HfO₂ (polar orthorhombic, No. 29) doped with Al and P on 3.12% and 3.12% of the cation sites respectively, zero external stress, one special quasi-random Hf₃₀AlPO₆₄ cell, domain-wall-free switching with interchange of the spacer and polar layers by PBEsol (remark: not checked against measurements; a more distorted form of the stress-free polar phase is lower) → energy of the switched state relative to the initial state, with the dopant sites unchanged -13.0 meV per formula unit, half the switched polarization along c 45.1 μC/cm²
RuTi (No. 221), vacancy-mediated migration of Os, Ru-site substitutional–vacancy pair, vacancy also on the Ru site by PBEsol on r²SCAN geometries (remark: the same calculation in r2SCAN missed its lab check) → diffusion activation energy at constant vacancy concentration 5.01 eV
clean W(110), I atom (bonded to 3 W of the surface) of reacted HI (split into I (on W) and H (on W)), adsorption density 0.88 nm⁻² by r²SCAN on r²SCAN+rVV10 geometries (remark: other products may be lower) → Bader charge on I in the ground state -0.39 e, atoms-in-molecules (AIM) charge on I with the core vacancy present and its charge counted -0.07 e, Bader electron gain ΔN of the adsorbate in response to core ionization (overestimates the transferred charge) 0.68
amorphous InGaZnO₄ with a low mass density of 5.53 g cm⁻³, Ga atom (bonded to 4 O; 3.26 Å from the defect) at interstitial H (charge +1; as a hydroxyl; nearest metals In at 2.7 Å, In at 2.8 Å, In at 3.0 Å, Ga at 3.2 Å and Ga at 3.3 Å) by r²SCAN (remark: not checked against measurements; a learned potential made the glass; includes a lasting rearrangement of the glass; without the cell's charged background, about 0.2 eV higher per unit of positive charge; with the core hole its sign may differ) → initial-state Ga 1s binding energy relative to the average for gallium in the defect-free film 0.20 eV, defect-induced initial-state shift in the Ga 1s binding energy of the same atom -0.11 eV
initially bare GaN(10-10), after replacing 1.0 N per nm² by 3 Br each, 0.99 nm² cell by rev-vdW-DF2//r²SCAN+rVV10 → change in the vacuum level from the unmodified surface, with potentials aligned deep in the slab 0.98 eV
otherwise uncovered (101̄0) surface of AlN, reaction Ga(CH3)2* → GaCH3* + CH3* (decomposition of an adsorbed fragment; the group's CH3 moves to a surface Al atom that is three or more bonds from its site, and its Ga atom bonds to a surface N atom that is two bonds from its site) at two bonded surface atoms (Al-H and N-Ga(CH3)2), cell cross-section 1.23 nm² parallel to the surface by ωB97M-V//r²SCAN+rVV10 (remark: not checked against measurements) → energy of reaction -0.01 eV, reaction energy for forming the product at the most favorable site found -0.21 eV
Si vacancy near the interface of nitrided SiO2 on Si0.75Ge0.25(110) strained to Si, in the Si₀.₇₅Ge₀.₂₅, 2.7 Å away from interface 1, site bonded to 2 germanium and 2 silicon atoms by TASK (remark: one site in one model; a nearby site is lower; a lower state of another sort isn't counted; the defect moves or rebonds away from this site; includes a wider rearrangement of the stack; its rebonding leaves an atom further out short of a bond; the same calculation in HSE06 missed its lab check) → Hubbard U of the defect level, U_eff, with q = -1 as the middle charge state 0.16 eV
Si₂CN₄ (No. 41), Mo replacing C, chemical potentials referenced to the elemental phases by HSE06 (remark: a hybrid suits this metal reservoir poorly; not checked against measurements) → formation energy with the Fermi level at midgap 3.33 eV, stable charge state q at midgap EF 0.00 e, defect formation energy at the valence band maximum (q = +2) -0.76 eV, defect formation energy at the valence band maximum (q = +1) 0.69 eV, defect formation energy at the valence band maximum (q = 0) 3.33 eV, defect formation energy at the valence band maximum (q = -1) 6.42 eV
clean Ru(0001), band of the antisymmetric deformation of CH3 bonded to C (mixed with the umbrella of CH3 bonded to C; the 3rd highest in wavenumber of 3 such; one mode per cell) at the reacting site after the step Cu(acac)2 → Cu(acac)* + acac*, cell covering 1.0 square nanometres by r²SCAN+rVV10 (remark: such values missed their lab check in r2SCAN+rVV10; the product may have lower forms) → harmonic frequency 1337 cm-1, harmonic wavenumber with deuterium substituted for hydrogen 980 cm-1
Ge_2Si≡Ge• centre near the interface of SiO₂ on relaxed Si₀.₂₅Ge₀.₇₅(001), 0.5 Å into the Si0.25Ge0.75 from interface 2, total charge 0, reaction: Ge• + H2O → Ge-OH + H by HISS (remark: one path at one site in one model; the released atom ends up bonded, not free; an end point may not be fully relaxed; more than one step, with one saddle converged; not checked against measurements) → ΔE‡ (forward) 2.05 eV
zinc-blende ZnS, interstitial Pd by HSE06 (remark: a lower state may be missing; a further charge may be stable; a charge may not be stable; this method missed its lab check) → maximum stable charge state 2 e
reaction vtms* → Si(CH3)3* + CH2CH* on Al/Cu-terminated η2-CuAl(001) (axes b < c < a), vtms: vinyltrimethylsilane, SiC5H12 by rev-vdW-DF2 → C–Si distance in the transition state, breaking bond 2.69 angstrom, magnitude of the TS imaginary frequency with the slab atoms held fixed 111 cm-1, q_Bader(ads) at the TS -1.33 e, change in forward activation energy on including zero-point energy -0.03 eV
clean InSb (110), reaction Zn(C2H5)2(g) → ZnC2H5* + C2H5* (dissociative adsorption; ZnC2H5 goes to the Sb atom and C2H5 to the In atom) at two bonded surface atoms (bare In and bare Sb), cell cross-section 1.80 nm² parallel to the surface by r²SCAN+rVV10 → interatomic distance of the newly created Zn-Sb bond in the reaction product 2.51 angstrom, interatomic distance of the newly created C-In bond in the reaction product 2.20 angstrom
In on Hf's site near the interface of amorphous HfO2 on amorphous In3GaZn2O8, 2.1 Å into the amorphous HfO2 from interface 2, at a site bonded to 7 O by TASK (remark: one site in one model; involves a charge at which the stack's own anions bond to each other; the same calculation in HSE06 missed its lab check) → Hubbard U of the defect level, U_eff, with q = 0 as the middle charge state -0.59 eV
the reaction Si3H8* → SiH3SiH2* + SiH3* on Si-terminated NiSi2(111) precovered with 15.6 Ni per nm², 1.15 nm² cell by RPBE//rev-vdW-DF2 (remark: the barrier may be far too high, as the path may not begin at the reactant's lowest pose; the saddle is mainly another motion than the bond's breaking; it binds differently on the clean surface) → change in transition-state energy from the clean surface, with both energies relative to the gas -2.42 eV
Ge(100)-(2×1):Br with one Br on each dimer atom, etch step (*Ge)GeBr3 + F(g) → *Ge• + GeBr3F(g) (F• breaking the last Ge-Ge back bond; once the site has reacted with 2 Br2), simulation cell with a 1.28 nm² cross-section parallel to the surface by r²SCAN+rVV10 (remark: this method missed its lab check on barriers; includes the strain of a crowded layer; other bonds change too; semilocal DFT tends to lower or remove radicals' barriers) → reverse barrier height referenced to the adsorbed products 4.76 eV, overall barrier height with desorption, max(Ej − Ei) for state j after state i 0.41 eV
clean rutile GeO₂(110) slab, ordered monolayer of the sulfonic acid C8H18O3S (R-SO3H → RSO3* + H*, R = octyl, H* on a surface anion), packing density 3.74 molecules/nm², 2 per supercell by optB88-vdW on rev-vdW-DF2 geometries (remark: this kind of calculation missed its lab check; sensitive to the slab's thickness; such changes were mostly too negative) → work function change upon coating (vacuum level shift, no band bending) -1.57 eV
MFM capacitor at V = 0 (film: Pca21 HfO₂ (001), both electrodes: W (110)), 8 cation planes thick, bcc W strained to fit the film, abrupt single-domain model, polarization counted from cubic fluorite, with 1 O removed for each outermost cation at its top interface, polarized away from the top interface by RPBE on r²SCAN+rVV10 geometries (remark: the same calculation in HSE06 missed its lab check) → electron SBH at the interface on the tail side of the polarization vector 1.58 eV, φBn at the interface where P points from the film into the electrode 2.20 eV, Φp (P pointing away from the interface) 3.02 eV, depth of the valence-band maximum below the electrode Fermi level (P toward the interface) 2.40 eV
monoclinic HfO₂ (No. 14), La–C complex (La_Hf–C_O), O site with Hf coordination number 3 and average bond distance 2.08 Å, supercell moment 0 μB for charge +3, 1 μB for charge +2 by r²SCAN (remark: it has rearranged away from the named sites; such values missed their lab check) → energy released on relaxing charge state +3 from the equilibrium geometry of charge state +2 to its own 1.42 eV, mean number of phonons emitted (Huang–Rhys factor) on relaxing in charge state +3 from the charge +2 geometry 34, effective harmonic phonon energy of the q = +3 potential energy curve in the +3/+2 configuration coordinate diagram 37 meV, energy released on relaxing charge state +2 from the equilibrium geometry of charge state +3 to its own 1.24 eV, mean number of phonons emitted (Huang–Rhys factor) on relaxing in charge state +2 from the charge +3 geometry 30, effective harmonic phonon energy of the q = +2 potential energy curve in the +3/+2 configuration coordinate diagram 37 meV
amorphous multicomponent oxide with In, Ga and Zn cations in a mole ratio of 2:3:1, Ga atom (bonded to 4 O; 3.60 Å from the defect) at interstitial H (charge -1; as H on metal; nearest metals In at 1.7 Å, In at 3.0 Å, Ga at 3.1 Å, Ga at 3.3 Å and Ga at 3.6 Å) by LAK on r²SCAN geometries (remark: such values missed their lab check; a learned potential made the glass; usually not the lowest form at this charge) → ⁷¹Ga NMR quadrupolar coupling parameter C_Q -7.9 MHz
In-Zn-O in the amorphous phase (In:Zn at. ratio 1:1), Zn atom (bonded to 4 O; to 5 O without the defect; 2.15 Å from the defect) at an O vacancy with one H 2.3 Å away (charge -1; as H on metal; the missing O was bonded to 1 In and 3 Zn; the metals nearest to the vacant site are In at 1.9 Å, Zn at 2.0 Å, Zn at 2.2 Å, Zn at 2.2 Å and In at 3.0 Å) by r²SCAN (remark: not checked against measurements; a learned potential made the glass; it may ionize in a larger cell; metals trap two of the electrons, and in HSE06 such forms are almost never as stable as charge +1; without the cell's charged background, about 0.2 eV higher per unit of positive charge; with the core hole its sign may differ) → initial-state Zn 1s binding energy relative to the average for zinc in the defect-free film 0.27 eV, defect-induced initial-state shift in the Zn 1s binding energy of the same atom 0.47 eV
α-cristobalite SiO₂(101) with a single-silanol density of 4.9 nm⁻², reaction O-H* + AlH3(NMe3) → O-AlH2(NMe3)* + H2 (first ligand exchange), calculated in a cell of 1.63 square nanometers by HSE06-D3(BJ)//r²SCAN+rVV10 with a CCSD(T) cluster correction (remark: r2SCAN+rVV10 missed its lab check on barriers) → energy barrier, largest rise from a minimum to a saddle point 0.47 eV, ETS relative to the separated reactants -0.31 eV, reverse activation energy (largest rise from a minimum to a saddle point) 1.85 eV
bixbyite-phase In₂O₃ (111) surface after fluorination (3.4 × 10¹⁴ bridging F atoms/cm²), Cl atom (bonded to 2 In of the surface) of reacted SiMe3Cl (split into C3H9FSi (with F from the slab, with no bond to the surface) and Cl (on In)), adsorption density 0.56 nm⁻² by r²SCAN ΔSCF on r²SCAN+rVV10 geometries (remark: its lab check passed, but had no case like this; other products may be lower) → EB(Cl 2p3/2) (adsorbate-free surface E_vac = 0, calibrated to one experimental line) 204.08 eV
reaction IrCl₃(g) + SiH₂Cl₂(g) → Ir(SiHCl₂)Cl₂(g) + HCl(g) by PBE0-D3(BJ)//ωB97X-D3(BJ) (remark: not checked against measurements; strong spin-orbit coupling is left out) → ΔH of reaction at 298 K -94.9 kJ/mol
commensurately strained Al₀.₂₅Ga₀.₇₅N on (0001) GaN, Ga atom (bonded to 4 N at 1.95 to 1.96 Å; 3.4 Å from the defect's centre; 4.2 Å into the Al0.25Ga0.75N from the interface at the Ga face (0001) of GaN) (the higher in binding energy of 2 such) at interstitial H (charge +1; 5.3 Å into the Al0.25Ga0.75N from the interface at the Ga face (0001) of GaN) in a stack by HSE06 (remark: one small model of the interface; the alloy is an ordered stand-in) → IAO partial charge on Ga in the ground state 0.86 e
clean 2×1-reconstructed Si₀.₇₅Ge₀.₂₅(001) surface, band of the bend of SiH bonded to three Si (2 modes per cell) at the reacting site after the step PH3(g) → PH2* + H* (at the two atoms of one dimer (bare Si and bare Si)), cell covering 2.4 square nanometres by PBEsol (remark: not checked against measurements; the product may have lower forms) → IR intensity per cell from the dynamic dipole normal to the surface 0.0 km/mol
In-Zn-O in the amorphous phase (In:Zn at. ratio 5:1), In atom (bonded to 5 O; 3.94 Å from the defect) at an O vacancy (charge +2; the missing O was bonded to 4 In; nearest metals In at 1.8 Å, In at 2.4 Å, In at 2.9 Å, In at 3.0 Å and Zn at 3.2 Å) by r²SCAN (remark: not checked against measurements; a learned potential made the glass; without the cell's charged background, about 0.2 eV higher per unit of positive charge; with the core hole its sign may differ) → initial-state In 1s binding energy relative to the average for indium in the defect-free film 0.11 eV, defect-induced initial-state shift in the In 1s binding energy of the same atom 0.30 eV
lone Pd adatom at a step of Rh(100) whose edge runs along a close-packed row by transition-state theory on RPBE with PBEsol's prefactor (remark: the same calculation in r2SCAN+rVV10 missed its lab check on barriers) → single-path hop rate of a step-attached adatom along the step foot at 25 °C 160000 s⁻¹, single-path hop rate of a step-attached adatom along the step foot at 100 °C 4.9e+06 s⁻¹, single-path hop rate of a step-attached adatom along the step foot at 250 °C 2.4e+08 s⁻¹, single-path hop rate of a step-attached adatom along the step foot at 400 °C 2.1e+09 s⁻¹
amorphous Ga-Zn oxide (Ga:Zn = 1:1), O atom (bonded to 1 Ga and 3 Zn; 3.12 Å from the defect) at interstitial H (charge +1; as a hydroxyl; nearest metals Zn at 2.4 Å, Zn at 2.4 Å, Zn at 2.4 Å, Zn at 2.7 Å and Ga at 2.7 Å) by r²SCAN (remark: such values missed their lab check; a learned potential made the glass) → ¹⁷O quadrupolar coupling constant C_Q -3.23 MHz, asymmetry ηQ of the quadrupole coupling tensor 0.60
wurtzite CdS (P63mc) with In on 6.25% of the Cd sites (1.2×10²¹ cm⁻³), periodic array of neutral dopants, at the undoped r2SCAN+rVV10 lattice, no spin-orbit coupling by HSE06 on r²SCAN geometries (remark: this method missed its lab check) → calculated Eg(charged) − Eg(neutral) for the undoped host with as many extra electrons in jellium -0.145 eV, absorption-edge blueshift for the pristine host with as many added electrons and a uniform compensating background 1.536 eV, m*_opt (undoped host + jellium, same electron concentration) 0.469 m₀, unscreened ħω_p (undoped host, same electron count, jellium background) 1.92 eV
In-Zn-O in the amorphous phase (In:Zn at. ratio 1:3), O atom (bonded to 3 Zn; to 4 Zn without the defect; 2.60 Å from the defect) at interstitial H (charge +1; as a hydroxyl; nearest metals Zn at 2.3 Å, Zn at 2.4 Å, Zn at 2.5 Å, Zn at 2.8 Å and In at 3.3 Å) by r²SCAN (remark: not checked against measurements; a learned potential made the glass; includes a lasting rearrangement of the glass; without the cell's charged background, about 0.2 eV higher per unit of positive charge; with the core hole its sign may differ) → initial-state O 1s binding energy relative to the average for oxygen in the defect-free film -0.85 eV, defect-induced initial-state shift in the O 1s binding energy of the same atom -0.49 eV
bare α-Al2O3(1-102), ordered monolayer of the carboxylic acid C11H5F17O2 (R-COOH → RCOO* + H*, R = 1H,1H,2H,2H-perfluorodecyl, H* on a surface anion), 2.74 molecules per nm², 2 per cell by rev-vdW-DF2 (remark: this kind of calculation missed its lab check) → monolayer height, measured from the uncoated surface's highest atom to the molecules' highest atom with H omitted 11.1 angstrom